DFT results

| Compound | System | Theory | Remark | Result |
|---|---|---|---|---|
| C_i near the SiO<sub>2</sub>/4H-SiC interface, polar (0001) and (000-1) faces | 6.1 Å into the 4H-SiC from interface 2, the C face, (000-1), of 4H-SiC against SiO2, bonded to 1 C + 2 Si at charge +2, bonded to 4 Si at charge -2, Fermi level at the VBM of 4H-SiC, against graphite | r²SCAN | one site in one model; not checked against measurements | formation energy (q = +1) 5.08 eV; formation energy (q = 0) 6.22 eV |
| the Al vacancy on Al-terminated L12 Al3Sc(210) | ideal cut, lowest-energy termination | r²SCAN | not checked against measurements; its lowest form is 2 × Al vacancy plus Al adatom; a lower form of the defect may exist; uses lower magnetic states in which it wasn't relaxed; this ideal face wouldn't be stable in equilibrium | attempt frequency ν<sub>0</sub> (Vineyard) along [001] 28 THz; imaginary frequency at the top of the migration barrier along [001], given as a positive number 1.3 THz |